{"compound": "tetragonal Ba2SeH2", "space_group": "I4/mmm, No. 139", "system": "(100) biaxial strain, ε∥ = +1%, ε⊥ = 0", "method": "PET-OMat-S+D3(BJ) (machine-learned potential)", "lowest optical phonon at the zone centre (negative if imaginary) [cm⁻¹]": 66.86}
{"compound": "triclinic Na2YKI5Br", "space_group": "P1, No. 1", "method": "r2SCAN meta-GGA", "lowest optical phonon at the zone centre (negative if imaginary) [cm⁻¹]": 33.44}
{"compound": "tetragonal MgHf2Au3", "space_group": "P4/mmm, No. 123", "method": "r2SCAN meta-GGA", "lowest optical phonon at the zone centre (negative if imaginary) [cm⁻¹]": 49.92}
{"compound": "hexagonal NbRuSi", "space_group": "P-6m2, No. 187", "method": "HSE06 hybrid DFT", "lowest optical phonon at the zone centre (negative if imaginary) [cm⁻¹]": 134.7}
{"compound": "Na3LuI6", "space_group": "R3", "method": "PET-MAD-S 1.6+D3(BJ) (machine-learned potential)", "lowest optical phonon at the zone centre (negative if imaginary) [cm⁻¹]": 38.04}
{"compound": "gamma-H4NBr", "space_group": "P4/nmm, No. 129", "system": "+0.75% uniaxial deformation along [100]", "method": "HSE06+D3", "lowest optical phonon at the zone centre (negative if imaginary) [cm⁻¹]": 73.54}
{"compound": "tetragonal TaPd2Al", "space_group": "P4/mmm, No. 123", "system": "+1% biaxial strain parallel to (001)", "method": "GGA-PBEsol", "lowest optical phonon at the zone centre (negative if imaginary) [cm⁻¹]": 117.3}
{"compound": "ZnMg3SeTe3", "space_group": "Pmm2", "method": "r2SCAN meta-GGA", "lowest optical phonon at the zone centre (negative if imaginary) [cm⁻¹]": 47.00, "mean electronic relative permittivity": 5.403, "long-wavelength refractive index (mean over directions)": 2.324}
{"compound": "monoclinic Sr6Bi3IBr2", "space_group": "C2/m, No. 12", "system": "+1.5% biaxial strain parallel to (001)", "method": "GGA-PBEsol", "lowest optical phonon at the zone centre (negative if imaginary) [cm⁻¹]": 26.12}
{"compound": "WMoSe4", "space_group": "Cm", "system": "at 6 GPa", "method": "rVV10", "lowest optical phonon at the zone centre (negative if imaginary) [cm⁻¹]": 99.26}
{"compound": "Sr4Ta2O9", "space_group": "P63/m", "system": "on the lattice of Ca4Ta2O9", "method": "HSE06 hybrid DFT", "lowest optical phonon at the zone centre (negative if imaginary) [cm⁻¹]": -25.05}
{"compound": "monoclinic K2ScInO4", "space_group": "P2/m, No. 10", "method": "r2SCAN meta-GGA", "lowest optical phonon at the zone centre (negative if imaginary) [cm⁻¹]": 113.9, "mean electronic relative permittivity": 3.596, "long-wavelength refractive index (mean over directions)": 1.896}